Calculated properties

* hexagonal ruthenium metal (Ru) [P6₃/mmc], random substitution of ruthenium by rhenium, N_defects/N_sites = 25.0/100: PBEsol typical nearest-neighbour Re–Re separation 2.67 Å, typical interatomic distance from rhenium to the closest ruthenium atom 2.63 Å, typical nearest-neighbour Ru–Ru separation 2.63 Å